CoSi deposited by thermal ALD on Co/Si-terminated CoSi(100), Co(iPr-amd)2 then SiH4, doses: 10 Pa for 2 s then 100 Pa for 10 s, with 5 s purges, iPr-amd: N,N'-diisopropylacetamidinate / a mean-field microkinetic model on rev-vdW-DF2 (worse than guessing on published processes) (remark: this model missed its lab check; growth from the precursor alone may be false; the precursor already loosens a ligand as it lands; the model has no sink for the precursor's carbon, so any that stays limits growth; no growth of CoSi, with solid Si3N4 favoured; that may be false, as this functional puts deposition too far uphill) / net areal density of Co atoms added per cycle at 200 °C: 0.00 atoms/nm² / net areal density of Si atoms added per cycle at 200 °C: 0.00 atoms/nm²
thermal atomic layer deposition of Co on Co(0001) using cyclopentadienylcobalt dicarbonyl followed by O2, doses: 10 Pa for 2 s then 100 Pa for 10 s, with 5 s purges / a mean-field microkinetic model on r2SCAN+rVV10//rev-vdW-DF2 (worse than guessing on published processes) (remark: this model missed its lab check; the growth of metal is probably false, as such processes give oxides; the model has no sink for the precursor's carbon, so any that stays limits growth; no growth of Co, with solid Co3O4 favoured; that may be false, as this functional puts deposition too far uphill) / net areal density of Co atoms added per cycle at 100 °C: 0.00 atoms/nm² / net areal density of Co atoms added per cycle at 200 °C: 0.00 atoms/nm²
thermal-mode ALD of CoSi2, step 1 Co(CO)3(NO), step 2 SiH2I2, on the CoSi2(110) growth surface with both Co and Si in the terminating layer, doses: 10 Pa for 2 s then 100 Pa for 10 s, with 5 s purges / a mean-field microkinetic model on r2SCAN+rVV10//rev-vdW-DF2 (worse than guessing on published processes) (remark: this model missed its lab check; the model has no sink for the precursor's carbon, so any that stays limits growth; some by-products' volatility is assumed; saturation is unsure, as dense layers rebuild the surface; no growth of CoSi2, with solid Si3N4 favoured; that may be false, as this functional puts deposition too far uphill) / net areal density of Co atoms added per cycle at 400 °C: 0.00 atoms/nm² / net areal density of Si atoms added per cycle at 400 °C: 0.0068 atoms/nm²